Simulation summary

A defect pair of substitutional O on the As site and substitutional Cu on the Ga site (OAs–CuGa) in GaAs (charge -1, atom: Cu with 3 As at 2.30 Å, part of the defect) was studied in r2SCAN ΔSCF (remark: such values missed their lab check, which had only other elements; one k-point can split like atoms by about 0.3 eV), where its Cu 2p XPS chemical shift vs. Cu on the Ga site (q = -2) equals 0.40 eV, its initial-state component of the Cu 2p XPS chemical shift, referenced to copper substituting for gallium in the -2 charge state equals 0.08 eV and its Cu 2p XPS shift due to final-state effects (referenced to copper substituting for gallium in the -2 charge state) equals 0.32 eV.